formula, space group, theory, intensity reflection coefficient at 450 nm [%], intensity reflection coefficient at 550 nm [%], intensity reflection coefficient at 633 nm [%], intensity reflection coefficient at 650 nm [%]
Ga2 Rh2 Sr1, "Fddd, No. 70", r²SCAN, 50, 51, 54, 54
Mo2Pd3Pt2, C2/m, r²SCAN, 65, 66, 66, 67
Ca2Rh4Sn3Ge, P-4m2, r²SCAN, 48, 54, 63, 65
Ag3 Ca1 Ge2, "Immm, No. 71", r²SCAN, 48, 43, 45, 45
Bi3 Pt4 Sb1 Sr2, "P-4m2, No. 115", r2SCAN+rVV10, 38, 51, 54, 54
Al3 Au1 Pd2, "P4/mmm, No. 123", r²SCAN, 56, 53, 51, 51
BaNbRhAs2, I-4m2, r²SCAN, 40, 47, 39, 37
Sc2WRu3, P-3m1, r²SCAN, 57, 57, 57, 57